Simulation summary

Q: What does LDA give for a (101)-oriented surface of NaPoSe2 (I41/amd, No. 141) (film 10.7 angstroms in thickness) (remark: doubtful: it includes the strain energy of another functional's geometry)?
A: The γ_surf is 0.4 J/m2.

Task: estimate the SCAN+rVV10 result for the (010) surface of BaCaCdAsBi (Cmc21) (9.3 Å film) (remark: doubtful: it includes the strain energy of another functional's geometry).
Answer: γ_surf 0.6 J/m2